Calculated properties

- α-PbO2-type germanium dioxide [Pbcn], Ag on the Ge site, 25% Ag: DFT (PBEsol) (remark: doubtful: the moment doesn't fit the electron count, so bands are partly filled on this k-mesh) total spin moment m<sub>s</sub> of the cell 0.757 μB, maximum local spin moment 0.266 μB
- InGa2SbAs2 [P3m1], (11-20) surface, 8.6 Å film: DFT (PBE) CBM depth below vacuum 3.94 eV
- MgVPO6 [Cm]: DFT-LDA (remark: doubtful) electron effective mass m* 2.46 mₑ
- niobium carbide [P6<sub>3</sub>/mmc], (10-10) facet, 6.4 Å film: DFT (PBE) electronic DOS in a window of about ±0.2 eV centered on the Fermi energy 0.605 states/eV per atom
- Cs<sub>2</sub>ZrPAs [Immm], (100) facet, 10.4 Å film: optB88-vdW electronic DOS in a window of about ±0.2 eV centered on the Fermi energy 0.906 states/eV per atom
- In<sub>3</sub>SbAs<sub>2</sub> [Cmc2<sub>1</sub>]: r2SCAN meta-GGA highest Gamma-point phonon wavenumber of the calculated cell 216.1 cm^-1
- TaSiC<sub>2</sub> [P3m1], (11-20) facet, 8.0 Å film: DFT (PBEsol) mean nearest-neighbour distance 1.907 Å, slab thickness between the outermost nuclei 6.642 Å, minimum interatomic distance 1.807 Å
- indium monoselenide, two-dimensional crystal: DFT (PBE) E<sub>vac</sub> − E<sub>VBM</sub> 5.66 eV